{"formula": "α-cristobalite SiO2(101) slab bearing 4.9 single silanols (≡Si-OH) per square nanometer of surface", "case": "band of the rock of CH3 bonded to Mo (the higher in wavenumber of 2 such; one mode per cell) at the reacting site after the step O-MoCl4* + AlMe3 → O-MoMeCl3* + AlMe2Cl (earlier: MoCl5 binds at O-H and loses Cl as HCl), computational cell 1.6 nm² in area", "xc": "GGA-PBEsol", "remark": "not checked against measurements; the product may have lower forms", "surface-normal component of the infrared intensity per cell [km/mol]": 0.2}
{"formula": "Si(001)-(2×1):H surface", "case": "band of the bend of SiH bonded to two Si and Sn (the lower in wavenumber of 2 such; one mode per cell) at the reacting site before the step H* + H* → H2(g) (at neighbouring atoms of two dimers in one row (Si-H and Sn-H)), computational cell 2.4 nm² in area", "xc": "r2SCAN+rVV10", "remark": "not checked against measurements", "surface-normal component of the infrared intensity per cell [km/mol]": 0.1}